## Pb4Sb6S13 [C2/m]
hybrid DFT (HSE06) results
theoretical smallest direct gap: 1.46 eV
bandgap calculated with spin–orbit coupling (SOC): 1.39 eV
theoretical minimum direct band gap with spin-orbit coupling: 1.39 eV

## C20H12Br2N2 [P-1]
r2SCAN+rVV10 results
average atomic basin volume of carbon from Bader analysis: 10.5 Å3
average atomic basin volume of hydrogen from Bader analysis: 6.7 Å3
average atomic basin volume of nitrogen from Bader analysis: 16.2 Å3
average atomic basin volume of bromine from Bader analysis: 35.8 Å3

## monoclinic NaLiFe2Si4O12 [C2, no. 5]
r2SCAN+U results
V_zz(Na): 1.46 ×10²¹ V/m²
electric field gradient asymmetry η at the sodium nucleus: 0.12
magnitude of the Na quadrupole coupling constant: 3.67 MHz
highest nuclear quadrupole resonance frequency of sodium: 1.84 MHz
V_zz(Li): -0.069 ×10²¹ V/m²
electric field gradient asymmetry η at the lithium nucleus: 0.09

## monoclinic C4H8N2O6U [C2/c, no. 15]
r2SCAN+rVV10 shifted to the HSE06 gap results
index of refraction along b at a wavelength of 589 nm: 1.72
index of refraction at 50° to the a-axis for a wavelength of 589 nm: 1.80
refractive index at 589 nm at 36° to the c axis: 1.93

## orthorhombic GdPdIn2 [Cmcm, no. 63]
DFT (r2SCAN) results
In 5s PDOS per atom integrated over occupied states: 1.1
In 5s-band center vs. E_F (occupied states): -6.04 eV
In 5p PDOS per atom integrated over occupied states: 2.2
In 5p-band center vs. E_F (occupied states): -2.79 eV

## monoclinic Cs3ScNp2S6 [C2/m, no. 12]
r2SCAN+rVV10 results
m_e*[100]: 0.37 mₑ
m_e* along b: 0.37 mₑ
effective electron mass along c*: 11 mₑ

## orthorhombic Ba5Ti4MoO15 [Cmmm, no. 65]
r2SCAN+U results
average partial charge on barium by Bader partitioning: 1.57 e
average partial charge on titanium by Bader partitioning: 2.36 e
average partial charge on molybdenum by Bader partitioning: 2.32 e
average partial charge on oxygen by Bader partitioning: -1.31 e

## tetragonal Sc2Ti2BiSb [I4mm, no. 107]
DFT (r2SCAN) results
ρλ along the worst axis: 42.6 ×10⁻¹⁶ Ω m²

## monoclinic Ni5PdTe12 [C2/m, no. 12]
r2SCAN+rVV10 results
average atomic basin volume of nickel from Bader analysis: 12.3 Å3
average atomic basin volume of palladium from Bader analysis: 17.9 Å3
average atomic basin volume of tellurium from Bader analysis: 28.9 Å3

## tetragonal Sc2ZrSnB [P4/mmm, no. 123]
DFT (r2SCAN) results
Sn 5p PDOS per atom integrated over occupied states: 3.3
Sn 5p-band center vs. E_F (occupied states): -2.52 eV
B 2p PDOS per atom integrated over occupied states: 2.7
B 2p-band center vs. E_F (occupied states): -2.05 eV

## tetragonal La2Cu4AlSi3 [P-4m2, no. 115]
DFT (r2SCAN) results
La 5d PDOS per atom integrated over occupied states: 2.4
La 5d-band center vs. E_F (occupied states): -2.61 eV
La 4f PDOS per atom integrated over occupied states: 0.2
La 4f-band center vs. E_F (occupied states): -1.99 eV
Cu 3d PDOS per atom integrated over occupied states: 9.7
Cu 3d-band center vs. E_F (occupied states): -3.60 eV

## Ca6AgGa5 [Cmmm]
DFT (r2SCAN) results
interband contribution to ε_2 at 0.5 eV: 59
interband contribution to ε_2 at 0.75 eV: 30
interband contribution to ε_2 at 1 eV: 18
interband contribution to ε_2 at 1.25 eV: 15
interband contribution to ε_2 at 1.5 eV: 13
interband contribution to ε_2 at 2 eV: 9.9

## cubic Ti3PtN [Pm-3m, no. 221]
DFT (r2SCAN) results
bare intraband plasma frequency ħω_p: 3.60 eV
lowest plasmon frequency: 11.75 eV
solar absorptance of an opaque sample: 46 %
luminous transmittance of a 10 nm thick film: 22 %
interband ε_2 averaged over 800–2500 nm: 29

## Li2TlMnCl6 [P-1]
r2SCAN+U+rVV10 results
DOS-weighted average of E − E_VBM over occupied Cl 3p states: -2.48 eV

## tetragonal Ta2NbB2 [P4/mbm, no. 127]
DFT (r2SCAN) results
interband contribution to ε_2 at 3 eV: 18
interband contribution to ε_2 at 5 eV: 13

## tetragonal CsRbSrF4 [I4mm, no. 107]
DFT (r2SCAN) results
V_zz(Cs): -7.57 ×10²¹ V/m²
electric field gradient asymmetry η at the cesium nucleus: 0.00
magnitude of the Cs quadrupole coupling constant: 0.628 MHz
highest nuclear quadrupole resonance frequency of cesium: 0.135 MHz
V_zz(Rb): -3.60 ×10²¹ V/m²
electric field gradient asymmetry η at the rubidium nucleus: 0.00

## orthorhombic TlLa2SbO7 [Imma, no. 74]
DFT (r2SCAN) results
m_e* along b: 0.37 mₑ
m_e* along c: 0.42 mₑ
m_e*[100]: 0.43 mₑ

## monoclinic NbTeBr3 [P2/c, no. 13]
r2SCAN+rVV10 results
hull distance: 0.0 meV/atom
cohesive energy (E_coh): 3.65 eV atom⁻¹
calculated density: 5.13 g/cm³
formation energy per atom including spin-orbit coupling: -0.901 eV atom⁻¹

## Nb2PdSe2S4 [C2/m]
r2SCAN+rVV10 results
interband contribution to ε_2 at 0.5 eV: 13
interband contribution to ε_2 at 0.75 eV: 7.0
interband contribution to ε_2 at 1 eV: 5.8
interband contribution to ε_2 at 1.25 eV: 5.7
interband contribution to ε_2 at 1.5 eV: 7.0
interband contribution to ε_2 at 2 eV: 8.2

## tetragonal NaAg5Br8 [I-4, no. 82]
r2SCAN+rVV10 results
reflectivity for light of wavelength 450 nm: 8 %
reflectivity for light of wavelength 550 nm: 7 %
reflectivity for light of wavelength 633 nm: 4 %
reflectivity for light of wavelength 650 nm: 3 %

## tetragonal La2MgAg4Sn3 [P-4m2, no. 115]
DFT (r2SCAN) results
V_zz(La): 7.12 ×10²¹ V/m²
electric field gradient asymmetry η at the lanthanum nucleus: 0.77
magnitude of the La quadrupole coupling constant: 35.5 MHz
highest nuclear quadrupole resonance frequency of lanthanum: 7.12 MHz
V_zz(Mg): -0.49 ×10²¹ V/m²
electric field gradient asymmetry η at the magnesium nucleus: 0.00

## triclinic NaAmP2S6 [P-1, no. 2]
DFT (r2SCAN) results
hull distance: 0.0 meV/atom
cohesive energy (E_coh): 3.76 eV atom⁻¹
calculated density: 3.66 g/cm³
formation energy per atom including spin-orbit coupling: -0.989 eV atom⁻¹

## monoclinic Ca2Fe2Si2C [C2/m, no. 12]
DFT (r2SCAN) results
3d-projected local density of states at the Fermi level per eV per calcium atom: 0.29
3d-projected local density of states at the Fermi level per eV per iron atom: 1.10
3p-projected local density of states at the Fermi level per eV per silicon atom: 0.26
2p-projected local density of states at the Fermi level per eV per carbon atom: 0.19

## tetragonal SrTiTaIr2 [I-4m2, no. 119]
DFT (r2SCAN) results
bare intraband plasma frequency ħω_p: 3.04 eV
lowest plasmon frequency: 13.54 eV
solar absorptance of an opaque sample: 51 %
luminous transmittance of a 10 nm thick film: 31 %
hyperbolic spectral bandwidth Δ(ħω): 0.00 eV
interband ε_2 averaged over 800–2500 nm: 26